Simulation summary

[r²SCAN molecular dynamics] two-dimensional WSe2 monolayer, one impact of a neutral 15 eV Ar atom, incident along the normal, on a line that passes 0.51 Å from Se at the top and 1.48 Å from W 1.7 Å below the top, slab at 0 K, depths below the host's highest atom, negative above it (remark: one trajectory, not a mean): increase in potential energy at t = 1.3 fs = -0.01 eV, increase in potential energy at t = 8.9 fs = 0.07 eV, increase in potential energy at t = 16.6 fs = 0.88 eV, increase in potential energy at t = 24.9 fs = 5.15 eV, increase in potential energy at t = 31.3 fs = 9.66 eV, increase in potential energy at t = 40.8 fs = 6.63 eV
[r²SCAN molecular dynamics] free monolayer of h-BN, one impact of a neutral 35 eV Ar atom, incident along the normal, aimed at a point 0.1 Å from the middle of the widest gap between the top atoms, on a line that passes 1.35 Å from N at the top and 1.38 Å from B at the top, slab at 0 K, depths below the host's highest atom, negative above it (remark: one trajectory, not a mean): increase in potential energy at t = 66.9 fs = 16.14 eV, increase in potential energy at t = 92.5 fs = 16.50 eV, increase in potential energy at t = 114.2 fs = 16.52 eV, increase in potential energy at t = 154.6 fs = 14.61 eV
[r²SCAN molecular dynamics] reconstructed clean m-HfO2(001) surface, subsequently with O exchanged for 2 F (11.4 per nm²), recoil ejection of HfF4 from the surface, kick along the outward normal to the group HfF4 as a whole with ligands that it shared with its neighbours, which has 2 Hf-O, 1 Hf-F and 4 F-Hf bonds to the surface and whose Hf lies 1.22 Å below the highest atom, 1.06 nm² cell at 0 K, one trajectory after a recoil of 19.1 eV (remark: may be off, as the trajectory didn't conserve energy well): increase in potential energy at t = 134.59 fs = 10.31 eV, increase in potential energy at t = 164.08 fs = 10.75 eV, increase in potential energy at t = 195.78 fs = 11.34 eV, increase in potential energy at t = 235.88 fs = 11.37 eV, increase in potential energy at t = 275.18 fs = 12.47 eV, increase in potential energy at t = 316.13 fs = 12.77 eV
[r²SCAN molecular dynamics] p(2×2) buckled-dimer model of the bare Si0.5Ge0.5(100) surface, one impact of a neutral 5 eV H atom, incident along the normal, aimed at a point 0.1 Å from the highest Si atom, on a line that passes 0.10 Å from Si 0.9 Å below the top and 1.97 Å from Ge 3.1 Å below the top, slab at 0 K, depths below the host's highest atom, negative above it (remark: one trajectory, not a mean): increase in potential energy at t = 0.3 fs = -0.14 eV, increase in potential energy at t = 2.3 fs = -0.47 eV, increase in potential energy at t = 4.2 fs = -1.50 eV, increase in potential energy at t = 6 fs = 0.30 eV, increase in potential energy at t = 6.9 fs = 4.70 eV, increase in potential energy at t = 9.1 fs = -1.74 eV
[r²SCAN molecular dynamics] GaN(0001) with θ(Cl) = 3/4 ML, 1 ML being one per top Ga, one impact of a neutral 25 eV Ar atom, incident along the normal, aimed at a point 0.1 Å from the highest Ga atom, on a line that passes 1.78 Å from Cl 1.8 Å above the top and 1.85 Å from Cl 1.8 Å above the top, slab at 0 K, depths below the host's highest atom, negative above it (remark: the total energy wasn't well conserved; one trajectory, not a mean): increase in potential energy at t = 41.8 fs = 10.87 eV, increase in potential energy at t = 46.4 fs = 8.74 eV, increase in potential energy at t = 138.4 fs = 14.59 eV, increase in potential energy at t = 220.3 fs = 12.41 eV, increase in potential energy at t = 270.8 fs = 12.10 eV, increase in potential energy at t = 338.2 fs = 11.72 eV
[r²SCAN molecular dynamics] α-quartz SiO2(0001) with 9.7 geminal silanols per nm², one impact of a neutral 25 eV Ar atom, incident along the normal, aimed at a point 0.1 Å from the highest Si atom, on a line that passes 1.36 Å from O at the top and 1.42 Å from O 0.2 Å below the top, slab at 0 K, depths below the host's highest atom, negative above it (remark: the total energy wasn't well conserved; one trajectory, not a mean): increase in potential energy at t = 1.2 fs = -0.01 eV, increase in potential energy at t = 7.1 fs = 0.20 eV, increase in potential energy at t = 13 fs = 1.80 eV, increase in potential energy at t = 20.4 fs = 7.97 eV, increase in potential energy at t = 27.6 fs = 10.89 eV, increase in potential energy at t = 32.1 fs = 10.77 eV
[r²SCAN molecular dynamics] β-Si3N4(0001) carrying 6.0 nm⁻² Cl and 6.0 nm⁻² NH, recoil ejection of SiCl from the surface, kick along the outward normal to the group SiCl as a whole, which has 3 Si-N bonds to the surface and whose Si lies 1.80 Å below the highest atom, 1.50 nm² cell at 0 K, one trajectory after a recoil of 33.22 eV: increase in potential energy at t = 5.39 fs = 2.33 eV, increase in potential energy at t = 10.87 fs = 5.91 eV, increase in potential energy at t = 16.49 fs = 8.95 eV, increase in potential energy at t = 23.2 fs = 11.00 eV, increase in potential energy at t = 29.08 fs = 12.52 eV, increase in potential energy at t = 36.12 fs = 13.84 eV
[r²SCAN molecular dynamics] fluorinated monoclinic ZrO2(001) with 7.5 bridging F per nm², recoil ejection of O from the surface, kick along the outward normal to the O atom, which has 3 O-Zr bonds to the surface and lies 1.75 Å below the highest atom, 1.07 nm² cell at 0 K, one trajectory after a recoil of 12.27 eV: increase in potential energy at t = 4.48 fs = 0.82 eV, increase in potential energy at t = 9.2 fs = 2.32 eV, increase in potential energy at t = 13.49 fs = 4.02 eV, increase in potential energy at t = 19.48 fs = 6.21 eV, increase in potential energy at t = 26.56 fs = 7.44 eV, increase in potential energy at t = 33.38 fs = 8.38 eV
[r²SCAN molecular dynamics] initially bare cubic TaN(100), then modified (added Cl: 7.8 per nm²), recoil ejection of Cl from the surface, kick along the outward normal to the Cl atom, which has 1 Cl-Ta bond to the surface and is outermost, 0.77 nm² cell at 0 K, one trajectory after a recoil of 4.227 eV: increase in potential energy at t = 13.02 fs = 1.17 eV, increase in potential energy at t = 24.98 fs = 2.16 eV, increase in potential energy at t = 41.73 fs = 2.83 eV, increase in potential energy at t = 64.18 fs = 3.25 eV, increase in potential energy at t = 89.45 fs = 3.28 eV
[r²SCAN molecular dynamics] bare rutile TiO2(110), recoil ejection of Ti from the surface, kick along the outward normal to the Ti atom, which has 5 Ti-O bonds to the surface and lies 1.44 Å below the highest atom, 1.15 nm² cell at 0 K, one trajectory after a recoil of 27.24 eV: increase in potential energy at t = 47.13 fs = 17.72 eV, increase in potential energy at t = 57.1 fs = 19.74 eV, increase in potential energy at t = 70.62 fs = 20.53 eV, increase in potential energy at t = 85.46 fs = 21.78 eV
[r²SCAN molecular dynamics] clean Ge(100)-p(2×2) buckled-dimer surface after addition of 6.3 F atoms per nm², recoil ejection of GeF from the surface, kick along the outward normal to the group GeF as a whole, which has 3 Ge-Ge bonds to the surface and whose Ge lies 1.64 Å below the highest atom, 1.28 nm² cell at 0 K, one trajectory after a recoil of 6.209 eV: increase in potential energy at t = 155.4 fs = 4.29 eV, increase in potential energy at t = 191.36 fs = 4.59 eV
[r²SCAN molecular dynamics] copper (111) (clean starting surface, added oxygen coverage 6.1 nm⁻²), recoil ejection of CuO from the surface, kick along the outward normal to the group CuO as a whole with ligands that it shared with its neighbours, which has 9 Cu-Cu and 2 O-Cu bonds to the surface and whose Cu lies 1.13 Å below the highest atom, 0.66 nm² cell at 0 K, one trajectory after a recoil of 7.654 eV: increase in potential energy at t = 125.3 fs = 5.60 eV, increase in potential energy at t = 165.8 fs = 6.16 eV
[r²SCAN molecular dynamics] mixed NH2/OH/NH-terminated a-Si2N2O (1.7, 3.4 and 3.4 per nm² respectively), recoil ejection of Si(NH2) from the surface, kick along the outward normal to the group Si(NH2) as a whole, which has 2 Si-O and 1 Si-N bonds to the surface and whose Si lies 2.33 Å below the highest atom, 1.18 nm² cell at 0 K, one trajectory after a recoil of 21.56 eV (remark: a learned potential made the glass): increase in potential energy at t = 65.23 fs = 15.81 eV, increase in potential energy at t = 80.94 fs = 16.49 eV, increase in potential energy at t = 97.44 fs = 14.62 eV
[r²SCAN molecular dynamics] Si(110), with one H on each top Si atom, then modified (added HCl: 2.4 per nm²), recoil ejection of SiHCl2 from the surface, kick along the outward normal to the group SiHCl2 as a whole, which has 1 Si-Si bond to the surface and whose Si lies 1.19 Å below the highest atom, 1.25 nm² cell at 0 K, one trajectory after a recoil of 6.352 eV: increase in potential energy at t = 145.99 fs = 4.30 eV, increase in potential energy at t = 187.79 fs = 5.43 eV
[r²SCAN molecular dynamics] clean Ag(100), recoil ejection of Ag from the surface, kick along the outward normal to the Ag atom, which has 8 Ag-Ag bonds to the surface and is outermost, 1.33 nm² cell at 0 K, one trajectory after a recoil of 3.781 eV: increase in potential energy at t = 204.38 fs = 3.28 eV, increase in potential energy at t = 264.38 fs = 3.45 eV